Simulation summary

Crystal & Symmetry & Case & Functional & Remark & Result \\
\hline
InRh$_{3}$Mg$_{3}$ & R$\bar{3}$m & - & DFT (r2SCAN) & - & density of states within about 0.2 eV of the Fermi level 0.269 states/eV per atom \\
MoAlOCl4 & C2/m & - & hybrid DFT (HSE06) & - & density of states within about 0.2 eV of the Fermi level 0.237 states/eV per atom; spin polarisation near the Fermi level -53.87 % \\
Cr2Rh & Fd-3m & - & DFT (r2SCAN) & - & density of states within about 0.2 eV of the Fermi level 0.701 states/eV per atom; shear modulus (Hill average) 124.6 GPa; Young's modulus (Hill average) 325.1 GPa; elastic constant C11 419.2 GPa; elastic constant C12 206.0 GPa; elastic constant C44 138.3 GPa \\
TiHf$_{2}$S$_{2}$Se$_{4}$ & P3m1 & -4.5% biaxial strain parallel to (0001), zero out-of-plane strain & DFT (PBEsol) & - & density of states within about 0.2 eV of the Fermi level 0.201 states/eV per atom \\
GaInPd$_{2}$ & Fm$\bar{3}$m & - & hybrid DFT (HSE06) & - & density of states within about 0.2 eV of the Fermi level 0.316 states/eV per atom; mean Fermi velocity 11.00 10⁵ m/s \\
Fe$_{2}$Mn & Cmcm & biaxially strained by -2.4% in the (100) plane & DFT (r2SCAN) & - & density of states within about 0.2 eV of the Fermi level 1.036 states/eV per atom; energy relative to the unstrained cell 23.13 meV/atom; mean in-plane stress, positive in tension -16.29 GPa \\
ZnNiLu$_{2}$ & Amm2 & - & HISS & - & density of states within about 0.2 eV of the Fermi level 0.571 states/eV per atom; mean Fermi velocity 4.313 10⁵ m/s \\
Mn$_{2}$C & Pnnm & - & AM05 & - & density of states within about 0.2 eV of the Fermi level 0.593 states/eV per atom; spin polarisation near the Fermi level -21.14 %; largest spin moment on one atom 2.323 μB \\
PMCA SnZnCu$_{2}$S$_{4}$ & - & biaxially strained by -3.6% in the (001) plane & DFT (LDA) & - & density of states within about 0.2 eV of the Fermi level 0.052 states/eV per atom; energy relative to the unstrained cell 15.93 meV/atom; mean in-plane stress, positive in tension -3.855 GPa \\
Hf$_{3}$CO$_{2}$ & Immm & biaxially strained by +2% in the (001) plane & hybrid DFT (HSE06) & - & density of states within about 0.2 eV of the Fermi level 0.291 states/eV per atom; energy relative to the unstrained cell 10.35 meV/atom; mean in-plane stress, positive in tension 6.067 GPa \\
Cr3PtN & Pm-3m & - & OFR2 & not the ground state; doubtful & density of states within about 0.2 eV of the Fermi level 1.453 states/eV per atom \\
Fe$_{2}$C & I4/mcm & - & r2SCAN+rVV10 & - & density of states within about 0.2 eV of the Fermi level 0.677 states/eV per atom; spin polarisation near the Fermi level -15.51 %; largest spin moment on one atom 2.325 μB \\
Ir$_{2}$TaMg & I4/mmm & - & hybrid DFT (HSE06) & - & density of states within about 0.2 eV of the Fermi level 0.188 states/eV per atom; mean Fermi velocity 9.355 10⁵ m/s \\
NiBi2 & C2/m & - & SG4 & - & density of states within about 0.2 eV of the Fermi level 0.450 states/eV per atom \\
GaSr$_{3}$O & Pm$\bar{3}$m & - & hybrid DFT (HSE06) & - & density of states within about 0.2 eV of the Fermi level 0.760 states/eV per atom; elastic constant C11 35.26 GPa; elastic constant C12 44.95 GPa; elastic constant C44 35.22 GPa \\
Cd2InN & R-3m & - & OFR2 & - & density of states within about 0.2 eV of the Fermi level 0.419 states/eV per atom; mean Fermi velocity 5.057 10⁵ m/s \\